Simulation summary

HSE run on Mo3N2 in R-3m, C substitutional on N (C(N)), substitution level 1/14 finished: density of states within about 0.4 eV of the Fermi level = 0.361 states/eV per atom
GGA-PBEsol run on Sr2Ti2AsSbOF2 in I4mm, Cl substituting for O, 1 in 4 finished: density of states within about 0.4 eV of the Fermi level = 0.410 states/eV per atom
r2SCAN+rVV10 run on SnGe3 in P3m1 finished: density of states within about 0.4 eV of the Fermi level = 0.163 states/eV per atom
HSE run on Ta2Ni5 in C2/c, neutral Ni vacancy (V(Ni)) (11-fold site), cell size N_atoms = 28 finished: density of states within about 0.4 eV of the Fermi level = 0.573 states/eV per atom
v2-sregTM run on D019 Mg3Y in P63/mmc, neutral Mg interstitial, 24-atom cell finished: density of states within about 0.4 eV of the Fermi level = 0.646 states/eV per atom
rMS-RPBEl run on Ni2GaO4 in I41/amd finished: density of states within about 0.4 eV of the Fermi level = 0.402 states/eV per atom, spin polarisation near the Fermi level = 99.18 %, largest spin moment on one atom = 1.305 μB
mBEEF run on triiron aluminide in Fm-3m, Ag substitutional on Al (Ag(Al)), Ag doping level: 25% finished: density of states within about 0.4 eV of the Fermi level = 0.799 states/eV per atom, spin polarisation near the Fermi level = -55.35 %, net spin moment of the cell = 30.33 μB, largest spin moment on one atom = 2.641 μB
GGA-PBEsol run on MnCuZn6 in P4/mmm, Cr substituting for Mn, 1 in 4 finished: density of states within about 0.4 eV of the Fermi level = 0.390 states/eV per atom, spin polarisation near the Fermi level = -19.42 %, largest spin moment on one atom = 3.000 μB